DFT results

When the gas-phase reaction Si(OtBu)4 → Si(OtBu)3 + OtBu is calculated with ωB97M-V//PBE0-D3(BJ) (remark: not checked against measurements), the enthalpy of bond dissociation at 298 K is 542.9 kJ/mol, the free energy change ΔG for the reaction at 298 K, 1 bar is 475 kJ/mol, the free energy change ΔG for the reaction at 500 K, 1 bar is 428 kJ/mol and the free energy change ΔG for the reaction at 700 K, 1 bar is 380 kJ/mol.

We ran rev-vdW-DF2 on r2SCAN+rVV10 geometries on the reaction Si-C + H2 → Si-H + H-C of one molecule with one Si-C bond in amorphous SiC:H dielectric whose H atomic fraction is 42% (represented by Si₄₀C₄₄H₆₀) (at one 1.94 Å bond picked for a low transition state, with the attacked Si bonded to 3 C and 1 Si, and the leaving C to 1 H and 3 Si at angles of 105°, 111° and 112° to the bond) (remark: barely checked against measurements; the glass is a bond-switching model; other bonds change too; probably about 0.2 eV too low, to judge by coupled cluster on molecules) and found that its energy of the transition state with respect to the separated reactants (free molecule and glass) is 2.10 eV and its activation barrier ΔE‡ referenced to the molecule's most stable precursor state at the bond is 1.30 eV.

We ran B3LYP-D4/C-PCM on the sixth intermediate in the aqueous cleavage of the Ge-O bond of GeCl3-OGeH3 (a cluster model of GeO2) by H2O2 (keeping its O-O bond) (3 further explicit waters, etchant at 1 mol/L, associative path; at this point: adduct) and found that its length of the Ge–O bond to the leaving group is 2.007 Å.

When a C atom (in C7H20NSi, which has no bond to the surface; bonded to 3 H and Si; C-Si 1.87 Å) of reacted SiMe3(NEt2) (turned into C7H20NSi (with H from the slab, with no bond to the surface)) on Ru(0001), with a full layer of H in fcc hollows (coverage 0.99 per nm²) is calculated with r2SCAN on r2SCAN+rVV10 geometries (remark: other products may be lower; a charge-transfer final state, so the main line may lie higher), the atoms-in-molecules (AIM) charge on C with the core vacancy present and its charge counted is -1.54 e and the extra electrons in the adsorbate's Bader volumes with the core hole relative to the ground state (overestimate of charge transfer) is 0.75.

When the aqueous cleavage of the Si-N bond of Si(OH)2F-NHSiH3 (a cluster model of silicon nitride) by HF2⁻ (3 further explicit waters, etchant at 1 mol/L, associative path) is calculated with DLPNO-CCSD(T)/CBS//B3LYP-D4 plus ωB97M-V/SMD solvation (remark: this method missed its lab check), the ΔG(separated reactants → product complex) at 25 °C is -42.3 kJ/mol.

We ran ωB97M-V//ωB97X-D3(BJ) on gaseous WF5⁻ (anion of: tungsten pentafluoride) and found that its multiplicity of the electronic ground state is 3.

We ran HSE06 + Boltzmann transport with a constant mean free path on theta-CuGa₂ (P4/mmm) (r2SCAN-relaxed structure) (remark: the same calculation in r2SCAN missed its lab check) and found that its Hall carrier concentration nH at 295 K (from the magnitude of the mean RH) is 59.7 ×10²² cm⁻³ and its carrier Hall mobility normalised to a mean free path of 1 nm at 295 K is 0.104 cm²/Vs.

When a surface Al atom (bonded to 6 Ni and 3 Al, and to C of the adsorbate; 0.1 Å below the adsorbate-free surface's top heavy atom) beside reacted hexafluorobutadiene (split into 2 × F (on Al) and C4F4 (on Al and Ni)) on bare NiAl(110) surface (1.08 nm⁻² coverage) is calculated with r2SCAN ΔSCF on r2SCAN+rVV10 geometries (remark: its lab check passed, but had no case like this; other products may be lower), the XPS chemical shift of Al 2p3/2 from the substrate component is 0.26 eV, the initial-state component of the Al 2p3/2 binding energy shift with respect to the substrate line is 0.40 eV and the screening component of the substrate-referenced aluminum 2p3/2 binding-energy shift is -0.14 eV.

We ran r2SCAN-D4//ωB97X-D3(BJ) on the gas-phase dissociation 1,3-C4F6 → C2F3 + C2F3 (parent molecule: hexafluoro-1,3-butadiene) (remark: not checked against measurements) and found that its bond cleavage energy at 0 K is 5.15 eV.

When cubic trinickel silicide (Pm-3m) is calculated with RPBE + defect scattering theory (remark: not checked against measurements; may not be converged with the cell's size), the off-stoichiometry residual resistivity coefficient per at.% Si excess, for Si atoms occupying Ni sites at low defect concentration is 53.7 μΩ cm.

We ran PBEsol ΔSCF on r2SCAN geometries on interstitial Ni (Niᵢ) in zincblende Si₀.₅Ge₀.₅ (an ordered alloy, charge 0, atom: Ge with 4 Si at 2.39 to 2.46 Å and 1 Ni at 2.44 Å, 2.4 Å from the defect) (remark: such values missed their lab check; one k-point can split like atoms by about 0.3 eV) and found that its change in germanium 2p binding energy from its perfect-crystal value is -0.03 eV.

We ran r2SCAN+rVV10 on HfO₂ (polar orthorhombic, No. 29) doped with Al and Nb on 6.25% and 6.25% of the cation sites respectively (fully relaxed, single Hf₂₈Al₂Nb₂O₆₄ SQS) and found that its mean qB(Al) is 2.60 e, its mean qB(Hf) is 2.73 e, its mean qB(Nb) is 2.88 e and its mean qB(O) is -1.37 e.